Compound; Space group; Case; Functional; Remark; Result
C6F4I2; P21/c, No. 14; biaxially strained by -2% in the (001) plane; r2SCAN+D3(BJ); doubtful; hole eff. mass (directional harmonic avg.) 1.784 m₀
YAgSe2; P-421m; -; SevenNet-0 (machine-learned potential); -; "polycrystalline shear modulus in the Voigt-Reuss-Hill approximation 20.71 GPa; VRH Young's modulus 54.51 GPa; second-order elastic constant C11 75.96 GPa; second-order elastic constant C12 40.23 GPa; second-order elastic constant C13 36.91 GPa; second-order elastic constant C33 66.52 GPa"
Ni2Ag7; I4/mmm, No. 139; -; EAM (force field); -; "second-order elastic constant C44 51.53 GPa; Voigt-Reuss-Hill Poisson ratio ν_VRH 0.355; polycrystalline longitudinal elastic wave velocity vl 3.952 km s⁻¹; polycrystalline transverse sound velocity 1.873 km s⁻¹; Debye temperature from elastic wave velocities 248.9 K"
Zn3BeSe2Te2; Pmm2, No. 25; -; SG4; -; bulk modulus B0 60 GPa
Mn3Fe2Pt; P3m1; -; r2SCAN; not the ground state; heat of formation 0.03 eV atom⁻¹
Ir4Ta4CaBa3; I4mm, No. 107; -; r2SCAN; -; electronic DOS in a window of about ±0.4 eV centered on the Fermi energy 0.800 states/eV per atom
Na2H4GaO4Cl; P4/nmm, No. 129; -; MACE-MPA-0+D3(BJ) (machine-learned potential); -; bulk modulus B0 30 GPa
SrCaMg4Al4N8; P1; +2.25% biaxial strain in the (001) plane, other dimensions held; r2SCANh; -; calculated band gap Eg 3.39 eV
BiLi; Pm-3m, No. 221; -; TPSS; -; "electronic DOS in a window of about ±0.2 eV centered on the Fermi energy 0.345 states/eV per atom; Fermi velocity averaged over the Fermi surface 14.12 10⁵ m/s"
PtVSe2Te2; P3m1, No. 156; -; LDA; -; magnetization M 0.22 μB/atom
C7H6As2; P21; on the lattice of C7H6P2; LDA; -; electron band mass 2.19 m₀
IrRuSc4; I422, No. 97; under 4 GPa; HSEsol; -; "electronic DOS in a window of about ±0.2 eV centered on the Fermi energy 0.654 states/eV per atom; polycrystalline shear modulus in the Voigt-Reuss-Hill approximation 34.20 GPa; VRH Young's modulus 94.21 GPa; second-order elastic constant C11 196.6 GPa; second-order elastic constant C12 121.3 GPa; second-order elastic constant C13 65.72 GPa"